| crystal | system | method | remark | result |
|---|---|---|---|---|
| reaction Ru(acac)* + H* → Ru* + Hacac* on Al-terminated RuAl(100) | Hacac: acetylacetone (enol), acac: acetylacetonate | optB88-vdW//rev-vdW-DF2 | the same calculation in rev-vdW-DF2 missed its lab check; the barrier may be far too high, as the path may not begin at the reactant's lowest pose; only an estimate, as no saddle converged | activation energy E$_a$ (reference: reactants adsorbed separately) 1.95 eV |
| monoclinic hafnium oxide | Co at the Hf position, most stable geometry for each charge state | HSE | the supercell may bias an open shell's anisotropy; not checked against measurements | linear strain dependence of the formation energy under in-plane biaxial tension on (001), defect charge -1, Fermi level pinned at the valence band edge 59 meV/%; strain derivative of the defect formation energy under uniaxial tension along [100], charge state -1, Fermi level at the VBM -11 meV/% |
| gallium nitride (GaN) | Se at the N position, N$_{defect}$ = 1e20 cm^-3, charge state +1, free-carrier scattering omitted | HSE06 (partly with r²SCAN force constants) + T-matrix and Boltzmann transport | the same calculation in r2SCAN missed its lab check on dopants that give free carriers; the defect's scattering is probably a little low | mean phonon-defect scattering rate τ⁻¹ at 1 THz from the force-constant perturbation V$_K$ alone 0.025 ns⁻¹; mean phonon-defect scattering rate τ⁻¹ at 1.5 THz from the force-constant perturbation V$_K$ alone 0.15 ns⁻¹; mean phonon-defect scattering rate τ⁻¹ at 2 THz from the force-constant perturbation V$_K$ alone 0.58 ns⁻¹; mean phonon-defect scattering rate τ⁻¹ at 3 THz from the force-constant perturbation V$_K$ alone 6.6 ns⁻¹; mean phonon-defect scattering rate τ⁻¹ at 4 THz from the force-constant perturbation V$_K$ alone 80 ns⁻¹; mean phonon-defect scattering rate τ⁻¹ at 6 THz from the force-constant perturbation V$_K$ alone 51 ns⁻¹ |
| non-crystalline SiO$_2$ carrying 4.1 Si-CH$_3$ moieties per nm² | etch step (*O)3Si(CH3) + HCl(g) → (*O)2SiCl(CH3) + *OH (HCl breaking the Si-O back bond), four-coordinate Si site, Si-O = 1.62/1.64/1.67 Å and Si-C = 1.85 Å in the initial state, 1.62 Å bond dissociates, 1.45 nm² periodic cell | r²SCAN+rVV10 | one patch of a glass that a learned potential made; one site of one small amorphous model; the saddle covers only part of the step; charges from the smooth valence density | AIM atomic charge of the reacting O at the TS geometry -1.46 e; AIM atomic charge of the reacting Si at the TS geometry 3.00 e; AIM atomic charge of the reacting Cl at the TS geometry -0.76 e; AIM atomic charge of the reacting H at the TS geometry 0.66 e |
| gaseous [GaH3]2 | name: gallium trihydride dimer | CCSD(T)//ωB97X-D3(BJ) | not checked against measurements | adiabatic ionization potential (cation consists of loosely bound fragments) 9.05 eV; adiabatic electron affinity EA_ad (anion undergoes rearrangement) 0.65 eV; VDE of the rearranged anion 2.98 eV |
| gaseous acetaldehyde (MeCHO) | O atom (bonded to C), isolated molecule | r²SCAN+rVV10 | - | d_O-C 1.20 Å |
| β-Si$_3$N$_4$(0001) with NH$_2$ and NH coverages of 6.0 and 6.0 nm⁻² | etch step (*N)SnF3 + HF(g) + H2O(g) → *NH + H2O(g) + SnF4(g) (HF breaking the last Sn-N back bond, with H2O as the proton's relay; once the site has reacted with 2 HF; Sn in place of the reacting Si atom; the site also has a dative bond to *NH; the site also has a dative bond to *NH2), computational cell spanning 1.50 nm² in the surface plane | r²SCAN+rVV10 | the saddle covers only part of the step | zero-point energy correction to the barrier relative to the adsorbed reactant 0.03 eV; change in zero-point energy from the separated reactants to the transition state 0.21 eV |
| hydrogenated amorphous carbon (a-C:H) with 36% H (modelled as C96H54) | one NH3 molecule, at one cell's bottleneck, centred 1.77 Å from the nearest atom of the undisturbed glass, closest contact H to H 1.65 Å | transition-state theory on r²SCAN+rVV10 | not checked against measurements; the glass is a bond-switching model; may hold only below about 10^4 Pa; for the intact gas, which may also react with the glass; uncertain by an order of magnitude or more; a real film may be far more permeable | log10 permeability coefficient (mol m⁻¹ s⁻¹ Pa⁻¹) for that cell at 25 °C, dilute gas -36.4 |
| isolated neutral Fe–Ir atom pair | lowest electronic state found, unrestricted calculation | scalar-relativistic LDA | unlike r2SCAN's | difference between the numbers of majority- and minority-spin electrons at 1 Å 1; difference between the numbers of majority- and minority-spin electrons at 1.5 Å 1 |
| amorphous indium-gallium oxide (1:1 In:Ga) | nearest metal to an H on metal at an O vacancy holding one H (charge -1; with two electrons trapped on metals) | HSE06 on r²SCAN geometries | such values missed their lab check; a learned potential made the glass; some sites may ionize in a larger cell; most sites are probably less stable than at charge +1 | ⁷¹Ga QCC magnitude (C_Q), avg. of 7 sites where the metal is Ga 15.4 MHz; lower end of the range of unsigned ⁷¹Ga quadrupole couplings C_Q at 7 such gallium sites 8.9 MHz; greatest absolute value of e²qQ/h (C_Q) for ⁷¹Ga among 7 such sites occupied by gallium 24.4 MHz; std. dev. (1σ) of abs(C_Q) for ⁷¹Ga over 7 sites where the atom is Ga 5.8 MHz |
| a-In–Ga–Zn–O with cation ratio In:Ga:Zn = 3:1:1 | O atom (bonded to 2 In and 2 Zn; to 1 In and 2 Zn without the defect; 3.28 Å from the defect) at an O vacancy (charge +2; the missing O was bonded to 4 In; nearest metals In at 2.3 Å, In at 2.4 Å, In at 2.5 Å, In at 2.6 Å and In at 3.6 Å) | r²SCAN | not checked against measurements; a learned potential made the glass; without the cell's charged background, about 0.2 eV higher per unit of positive charge; with the core hole its sign may differ | initial-state contribution to the O 1s binding energy shift from the average over O atoms in the defect-free film 0.54 eV; initial-state contribution to the O 1s binding energy shift, referenced to the same atom with no defect present 0.58 eV |
| gas-phase reaction CoCp(CO)2 + Si(NH2)4 → Co(NH2)(CO)2 + Si(NH2)3(cyclo[CHCHCHCHCH]) | second reactant: a molecular model of an amino group; surface modeled: silicon nitride | PBE0-D3(BJ)//ωB97X-D3(BJ) | not checked against measurements; a ground state's spin is unsure | heat of reaction ΔH at 298 K 212.8 kJ/mol |
| Si(SiH$_3$)$_3$-H + H2O (aqueous Si–H cleavage, H$_3$PO$_4$-assisted, Si cluster model) | 3 more waters included explicitly, 1 mol dm⁻³ etchant, proceeds directly with no adduct | ωB97M-V/SMD//B3LYP-D4 | this method missed its lab check | ΔE$_{elec}$ of the reactant complex vs. separated reactants -26.4 kJ/mol; electronic energy of the transition state relative to the separated reactants (Si-O forms, Si-H breaks and 4 H transfers) 93.8 kJ/mol; E$_{el}$(product complex) − E$_{el}$(separated reactants) -40.3 kJ/mol |
| amorphous In-Ga oxide (In:Ga = 2:1) | Ga atom (bonded to 4 O; 3.54 Å from the defect) at an O vacancy (charge +2; the missing O was bonded to 3 In and 1 Ga; nearest metals Ga at 2.1 Å, In at 2.4 Å, In at 2.6 Å, Ga at 3.2 Å and In at 3.3 Å) | HSE06 on r²SCAN geometries | such values missed their lab check; a learned potential made the glass | C_Q (e²qQ/h) of ⁷¹Ga 22.7 MHz |
| dissociative (e,2e) reaction of gas-phase TiCl(NH$_2$)$_2$ leading to neutral Ti(NH$_2$)$_2$ and the Cl⁺ ion | - | r²SCAN-D4//ωB97X-D3(BJ) | not checked against measurements | thermochemical threshold at 0 K 18.15 eV |
| dissociative ionization of gas-phase HfFCl$_2$ by electron impact to give HfFCl⁺ + Cl + 2e⁻ | - | PBE0-D3(BJ)//ωB97X-D3(BJ) | not checked against measurements | thermochemical threshold at 0 K 12.70 eV |